DFT results

Within HSE06 hybrid DFT, IrSbP (space group P21/c) (+1.6% biaxial strain in the (001) plane, other dimensions held) is found to have a theoretical Eg of 1.43 eV.

Zr27O49 (space group P3m1) (+1.6% biaxial strain in the (11-20) plane, other dimensions held) was studied in HSE06 hybrid DFT (remark: doubtful: the cells may differ in a second way, such as a distortion that only some of them made, so their differences needn't come from the stated change), where its theoretical Eg equals 0.00 eV.

Within PBE0, orthorhombic CS₂ (carbon disulfide) (space group No. 64) is found to have a theoretical Eg of 4.57 eV.

trigonal Nb₁₀Sn₇ (space group No. 162) (cell parameters taken from Nb₁₀Pb₇) was studied in TM, where its theoretical Eg equals 0.00 eV.

Within HSE06 hybrid DFT, Ca2AlNbO6 (space group Fm-3m) is found to have a theoretical Eg of 4.61 eV.

UCdO4 (space group Cmmm) (+2.4% uniaxial strain along [001], other dimensions held) was studied in BEEF-vdW, where its theoretical Eg equals 1.87 eV.

Within HSE06 hybrid DFT, monoclinic Sr₆AsP₂At₃ (space group No. 12) (+2% strain applied along the [100] axis) is found to have a theoretical Eg of 2.19 eV.

monoclinic Cd₄ZnSTeSe₃ (space group No. 5) (+2.4% [010] uniaxial strain, lateral dimensions fixed) was studied in M11, where its theoretical Eg equals 6.45 eV.

Within HSE06 hybrid DFT, monoclinic Sr₂CdPBi (space group No. 11) (cell parameters taken from Sr₂ZnPBi) is found to have a theoretical Eg of 0.67 eV.

hexagonal PbRuO₃ (space group No. 194) was studied in HSE06 hybrid DFT, where its theoretical Eg equals 0.00 eV.

orthorhombic MnB₂ (manganese diboride) (space group No. 59) was studied in PBEsol+SOC, where its theoretical Eg equals 0.00 eV. When MnB2 (P6/mmm) is measured, the band gap is 0 eV (a metal, no gap).

ZrCo5NiGe6 (space group Cmm2) was studied in r2SCAN meta-GGA, where its theoretical Eg equals 0.00 eV.